rev-vdW-DF2 gives solid Sn3(Me)6S3 (molecular crystal, space group P43212, 4 formula units per primitive cell) a mean r(Sn–S) of 2.463 Å, a mean r(Sn–C) of 2.162 Å, a closest approach of sulfur and hydrogen atoms in different molecules of 2.75 Å, a shortest intermolecular hydrogen–hydrogen contact distance of 2.16 Å, a closest approach of sulfur and carbon atoms in different molecules of 3.45 Å and a closest approach of tin and sulfur atoms in different molecules of 3.39 Å.